{"compound": "Ta₄Si₃", "space_group": "I4/mmm", "method": "PBEsol", "density of electronic states g(E) within roughly 0.4 eV on either side of the Fermi level [states/eV per atom]": 0.520}